Calculations on CdCl2 (R-3m) with r2SCAN+D3(BJ) yield an electron effective mass m* of 0.38 m₀.
Calculations on monoclinic Mg6S5Se (C2/m) with DFT-LDA (remark: doubtful) yield an electron effective mass m* of 0.32 m₀.
With HISS, we obtain for tetragonal InAl4N5 (I-4) an electron effective mass m* of 0.32 m₀.
Calculations on monoclinic W3Mo2S10 (Cm) with rVV10 (remark: doubtful) yield an electron effective mass m* of 0.71 m₀.
With DFT (r2SCAN), we obtain for orthorhombic Sr4Ta3NbO14 (Amm2) an electron effective mass m* of 0.70 m₀.
Calculations on LuScV2O8 (I-4) with hybrid DFT (HSE06) (remark: doubtful) yield an electron effective mass m* of 2.10 m₀.
Calculations on Y4N2STeSe (Cm) with DFT (r2SCAN) yield an electron effective mass m* of 0.67 m₀.
Calculations on tetragonal CdZnSi2As4 (I-4) with DFT-LDA yield an electron effective mass m* of 0.07 m₀.
Calculations on trigonal Ba2SH2 (P-3m1) with mTASK yield an electron effective mass m* of 0.81 m₀.
Calculations on monoclinic SrSnS2 (P2_1/m) with DFT (r2SCAN) yield an electron effective mass m* of 0.32 m₀.
Calculations on triclinic ScSe2 (P-1) with HSE06+D3 yield an electron effective mass m* of 0.48 m₀.
Calculations on a sheet of HfSnS4 (C2/c) (2 layers) with WC yield an electron effective mass m* of 0.45 m₀.
Calculations on KRbSn2S3 (R-3m) with SCAN yield an electron effective mass m* of 0.27 m₀.
Calculations on orthorhombic Ge2SeTe (Pmc2_1) with MS2 yield an electron effective mass m* of 0.24 m₀.
Calculations on Ba2MgF6 (P-3m1) with DFT (PBEsol) yield an electron effective mass m* of 0.83 m₀.
With SOGGA, we obtain for In4P3As (P3m1) (remark: doubtful: the gap is so narrow that the bands may be inverted) an electron effective mass m* of 0.03 m₀.